r²SCAN+rVV10 run on rhombohedral GaBe3AsTe3 (space group No. 160) finished: formation energy = -0.45 eV/atom